Fd-3m Si with [Sn_Si] = 1.5×10²¹ cm⁻³ (3.12% of lattice sites) (periodic dopants in charge state q = 0, undoped lattice parameters from r2SCAN, w/o SOC) was studied in LAK on r2SCAN geometries (remark: not checked against measurements), where its number of free carriers per dopant in the host's bands equals 0.00.

Within DFT-r2SCAN, Ge on Ni's site in B2 NiAl (space group Pm-3m) (remark: not checked against measurements) is found to have an isotropic principal value of the elastic dipole (positive if it expands the crystal) of 8.3 eV.

Within PBE0-D3(BJ)//ωB97X-D3(BJ), gas-phase NH3⁺ formation via e⁻ + TiCl3(NH3) → TiCl3 + NH3⁺ + 2e⁻ (remark: not checked against measurements) is found to have a thermochemical threshold energy at 0 K of 11.28 eV.

Within rev-vdW-DF2//r2SCAN+rVV10, the reaction ZrCl3* + F* → Zr vacancy + ZrFCl3(g) at a top Zr atom (originally bonded to 6 F) on β-ZrF4(100) (1.54 nm² cell) (remark: not checked against measurements; a state may be metastable) is found to have a desorption energy of the etch product of 2.00 eV.

the gas-phase dissociation i-C4H10 → tBu + H (parent molecule: isobutane) was studied in CCSD(T)//ωB97X-D3(BJ) (remark: not checked against measurements), where its bond dissociation energy at 0 K equals 4.10 eV.

Within ωB97X-D3(BJ), gaseous InI3⁺ (doublet, cation of: indium triiodide) is found to have a Hirshfeld charge on the In atom of 0.56 e, a least positive Hirshfeld charge on one I atom of 0.08 e, a most positive Hirshfeld charge on one I atom of 0.18 e, a Hirshfeld spin population on the In atom of 0.01, a lowest Hirshfeld spin population on one I atom of 0.00 and a highest Hirshfeld spin population on one I atom of 0.50.

Within DFT-HSE06, germanium incorporated on the selenium sublattice in cubic ZnSe (remark: the host's gap may be too narrow) is found to have a transition level above valence band (0/-1) of 1.43 eV, a transition level below conduction band (0/-1) of 0.99 eV, a transition level above valence band (-1/-2) of 2.03 eV and a transition level below conduction band (-1/-2) of 0.39 eV.

A Zn atom (bonded to 4 O at 1.91 to 1.98 Å) (the lower in coupling of 2 such) in amorphous In-Zn oxide (In:Zn = 1:5) (defect-free, quenched sample 2) was studied in HSE06 on r2SCAN geometries (remark: such values missed their lab check; a learned potential made the glass), where its quadrupole coupling C_Q of ⁶⁷Zn equals 13.1 MHz.